Computed values

With vdW-DF-C09, we obtain for a neutral vacancy on the Ni sublattice (V_Ni) in intermetallic Fe2Co2PtNi (P4mm) (supercell size: 24 atoms, reference: pure elements) (remark: doubtful: it includes the strain energy of another functional's geometry) an E_f of 1.58 eV. Calculations on a neutral Ge vacancy in GeSb2SeTe3 (R3m) (28-atom cell, from the pure elements) with rev-vdW-DF2 yield an E_f of 1.16 eV. Calculations on a neutral vacancy on the Cd sublattice (V_Cd) in ZnCdSSe (R3m) (supercell size: 28 atoms, reference: pure elements) with PET-OMat-S (machine-learned potential) yield an E_f of 3.71 eV. Calculations on a neutral Mn vacancy in MnS (R-3m) (28-atom cell, Mn-rich) with rSCAN (remark: doubtful: it includes the strain energy of another functional's geometry) yield an E_f of 2.48 eV. Calculations on a neutral vacancy on the C sublattice (V_C) (site 1 of 4) in ZrTa2C3 (zirconium tantalum carbide) (Pmmm) (supercell size: 24 atoms, reference: pure elements) with PBE yield an E_f of 0.64 eV. Calculations on a neutral Ag-on-Pd antisite defect (Ag_Pd) in Ag2PdO2 (silver palladium oxide) (Immm) (supercell size: 35 atoms, reference: pure elements) with PBE yield an E_f of 0.78 eV. With PBEsol+D3(BJ), we obtain for neutral Li at an interstitial site (Li_i) in perovskite MgKF3 (Pm-3m) (supercell size: 40 atoms, reference: pure elements) (remark: doubtful: it includes the strain energy of another functional's geometry) an E_f of 3.09 eV. With r²SCAN+D3(BJ), we obtain for a neutral Si-on-C antisite defect (Si_C) in Si2CGe (Pmn2_1) (supercell size: 32 atoms, reference: pure elements) (remark: doubtful: it includes the strain energy of another functional's geometry) an E_f of 0.08 eV. With PBEsol, we obtain for a neutral vacancy on the Li sublattice (V_Li) (site 1 of 4) in Li12WMoN8 (lithium tungsten molybdenum nitride) (P-4m2) (supercell size: 44 atoms, reference: pure elements) an E_f of 3.29 eV. With rev-vdW-DF2, we obtain for a neutral In-on-Al antisite defect (In_Al) (site 1 of 2) in ScInAl2O6 (scandium indium aluminum oxide) (R3) (supercell size: 40 atoms, reference: pure elements) (remark: doubtful: it includes the strain energy of another functional's geometry) an E_f of 4.89 eV. With PBEsol, we obtain for a neutral vacancy on the Mg sublattice (V_Mg) in ZnMgSSe (P3m1) (supercell size: 36 atoms, reference: pure elements) an E_f of 4.62 eV. With optB88-vdW, we obtain for a neutral vacancy on the N sublattice (V_N) in Ta4CN (P-3m1) (supercell size: 24 atoms, reference: pure elements) (remark: doubtful: it includes the strain energy of another functional's geometry) an E_f of 3.52 eV. Calculations on a neutral Cd-on-As antisite defect (Cd_As) in Pd5CdAs (palladium cadmium arsenide) (P4/mmm) (supercell size: 28 atoms, reference: pure elements) with PET-MAD-S 1.6 (machine-learned potential) yield an E_f of 1.91 eV. With MS2, we obtain for a neutral vacancy on the Ti sublattice (V_Ti) (site 3 of 3) in intermetallic Ti3TaAl8 (Imm2) (supercell size: 24 atoms, reference: pure elements) (remark: doubtful: it includes the strain energy of another functional's geometry) an E_f of 2.00 eV. With vdW-DF-C09, we obtain for a neutral Mg vacancy in MgSiAs2 (R-3m) (52-atom cell, from the pure elements) (remark: doubtful: it includes the strain energy of another functional's geometry) an E_f of 1.62 eV. Calculations on a neutral Te-on-Bi antisite defect (Te_Bi) (site 2 of 2) in GeBi2Sb2Te7 (P3m1) (supercell size: 36 atoms, reference: pure elements) with r²SCAN (remark: doubtful: it includes the strain energy of another functional's geometry) yield an E_f of 1.51 eV. With r²SCAN, we obtain for a neutral Al vacancy (site 3 of 5) in WMoAl10 (P312) (36-atom cell, from the pure elements) an E_f of 2.11 eV. With r²SCAN, we obtain for a neutral As-on-Ge antisite in ZnGeAs2 (R3m) (28-atom cell, from the pure elements) (remark: doubtful: it includes the strain energy of another functional's geometry) an E_f of 0.85 eV. Calculations on a neutral Au-on-Ga antisite defect (Au_Ga) in intermetallic Au2InGa2 (P6_3/mmc) (supercell size: 30 atoms, reference: pure elements) with PBE yield an E_f of 0.55 eV. Calculations on a neutral P-on-Al antisite defect (P_Al) in InAlP2 (indium aluminum phosphide) (P-4m2) (supercell size: 32 atoms, reference: pure elements) with SevenNet-0 (machine-learned potential) yield an E_f of 1.77 eV. With r²SCAN, we obtain for a neutral vacancy on the Sn sublattice (V_Sn) (site 2 of 2) in Sn3N4 (tin nitride) (P31c) (supercell size: 28 atoms, chemical potential limit: N-rich) (remark: doubtful: it includes the strain energy of another functional's geometry) an E_f of 8.93 eV. With PBEsol, we obtain for a neutral vacancy on the Hf sublattice (V_Hf) in Hf2CO (R-3m) (supercell size: 28 atoms, reference: pure elements) an E_f of 2.49 eV. With r²SCAN, we obtain for neutral Li at an interstitial site (Li_i) in C54 Al2Ru (supercell size: 24 atoms, chemical potential limit: Al-rich) an E_f of 4.73 eV. Calculations on a neutral vacancy on the Al sublattice (V_Al) (next to 3 N and 1 P) in Al3NP2 (P3m1) (supercell size: 24 atoms, reference: pure elements) with PBE (remark: doubtful: it includes the strain energy of another functional's geometry) yield an E_f of 4.33 eV.